Computed values

When a Zn atom (bonded to 4 O; 2.97 Å from the defect) at an O vacancy with one H 4.6 Å away (charge -1; as H on metal; the missing O was bonded to 3 In and 1 Zn; the metals nearest to the vacant site are In at 1.7 Å, In at 2.3 Å, In at 2.5 Å, In at 2.5 Å and Zn at 3.5 Å) in amorphous In-Zn oxide (In:Zn = 1:1) is calculated with r²SCAN (remark: such values missed their lab check; a learned potential made the glass; it may ionize in a larger cell; metals trap two of the electrons, and in HSE06 such forms are almost never as stable as charge +1; the sign means little, as η is near 1), the C_Q(⁶⁷Zn) is 15.5 MHz and the quadrupolar asymmetry is 1.

We ran LAK on r2SCAN geometries on a Zn atom (bonded to 4 O; 4.00 Å from the defect) at an O vacancy holding one H (charge +1; as H on metal; the missing O was bonded to 4 Zn; nearest metals Zn at 1.9 Å, Zn at 2.0 Å, Zn at 2.1 Å, Zn at 3.1 Å and Zn at 3.1 Å) in non-crystalline In-Zn oxide of metal composition In:Zn = 1:5 (remark: such values missed their lab check; a learned potential made the glass) and found that its C_Q(⁶⁷Zn) is 22.9 MHz.

We ran LAK on r2SCAN geometries on a Zn atom (bonded to 3 O and 1 H; to 4 O without the defect; 2.03 Å from the defect) at an O vacancy holding one H (charge +1; as H on metal; the missing O was bonded to 1 Ga and 3 Zn; nearest metals Ga at 1.8 Å, Zn at 2.0 Å, Zn at 2.3 Å, Zn at 2.8 Å and Ga at 3.4 Å) in amorphous In-Ga-Zn oxide (In:Ga:Zn = 1:3:6) (remark: such values missed their lab check; a learned potential made the glass) and found that its C_Q(⁶⁷Zn) is 37.7 MHz.

When a Zn atom (bonded to 4 O; 3.18 Å from the defect) at interstitial H (charge +1; as a hydroxyl; nearest metals Zn at 2.3 Å, In at 2.5 Å, In at 2.5 Å, In at 2.7 Å and In at 2.8 Å) in amorphous In-Zn oxide (In:Zn = 1:3) is calculated with r²SCAN (remark: such values missed their lab check; a learned potential made the glass), the C_Q(⁶⁷Zn) is 19.8 MHz and the quadrupolar asymmetry is 0.39.

We ran HSE06 on r2SCAN geometries on a Zn atom (bonded to 5 O; 3.93 Å from the defect) at an O vacancy (charge +2; the missing O was bonded to 3 In and 1 Zn; nearest metals In at 2.2 Å, In at 2.4 Å, In at 2.4 Å, Zn at 2.9 Å and Ga at 3.5 Å) in a-InGaZnO (In:Ga:Zn = 2:1:1) (remark: such values missed their lab check; a learned potential made the glass; includes a lasting rearrangement of the glass) and found that its C_Q(⁶⁷Zn) is -17.2 MHz.

We ran LAK on r2SCAN geometries on a Zn atom (bonded to 3 O; to 4 O without the defect; 3.77 Å from the defect) at interstitial H (charge -1; as a hydroxyl; nearest metals Zn at 2.3 Å, In at 2.5 Å, Ga at 2.8 Å, In at 3.0 Å and Zn at 3.2 Å) in a-InGaZnO (In:Ga:Zn = 5:1:6) (remark: such values missed their lab check; a learned potential made the glass; it may ionize in a larger cell; metals trap two of the electrons, and in HSE06 such forms are almost never as stable as charge +1; includes a lasting rearrangement of the glass) and found that its C_Q(⁶⁷Zn) is 16.1 MHz.

We ran LAK on r2SCAN geometries on a Zn atom (bonded to 4 O; 3.67 Å from the defect) at an O vacancy (charge 0; the missing O was bonded to 1 In and 3 Zn; nearest metals Zn at 1.5 Å, Zn at 1.6 Å, Zn at 1.6 Å, In at 2.4 Å and Zn at 3.6 Å) in a-InGaZnO (In:Ga:Zn = 1:1:4) (remark: such values missed their lab check; a learned potential made the glass) and found that its C_Q(⁶⁷Zn) is 15.1 MHz.

When a Zn atom (bonded to 4 O; 3.14 Å from the defect) at an O vacancy (charge 0; the missing O was bonded to 3 Ga; nearest metals Ga at 1.2 Å, Ga at 1.7 Å, Ga at 3.0 Å, Zn at 3.1 Å and Ga at 3.5 Å) in amorphous In-Ga-Zn oxide (In:Ga:Zn = 1:4:1) is calculated with r²SCAN (remark: such values missed their lab check; a learned potential made the glass), the C_Q(⁶⁷Zn) is -33.2 MHz and the quadrupolar asymmetry is 0.62.